TbNiBi (space group F-43m), neutral missing Ni atom, at the Ni-rich extreme by r²SCAN → formation energy E_f 0.3 eV